DFT results

interfacial H at coincident Cu(111)/w-AlN(000-1) (N-terminated), on the highest-compression Cu site, 1 solute per 0.72 nm², 13:9 surface-cell ratio, 13.9° in-plane rotation, AlN under -2.2% and -2.2% strain by r²SCAN (remark: not checked against measurements; an idealized interface, with no sites tried inside the AlN; the cell's two interfaces act on each other across the thin layer; the solute relaxes over 1 Å off that site) -> segregation energy from interstitial solution in bulk copper (negative when the solute is bound) 0.72 eV
oxygen at the coincidence-lattice interface between the (111) face of Cu and the (110) face of W, one solute per 1.11 nm² of interface, lattice-matched at 10:8 surface cells with a 5.3° twist, mismatch strain of -0.3% and -2.3% taken up by W by RPBE (remark: not checked against measurements; an idealized interface, with no sites tried inside the W) -> solute trapping energy at the most stable trap site relative to an interstitial site in bulk Cu, negative if trapped -1.56 eV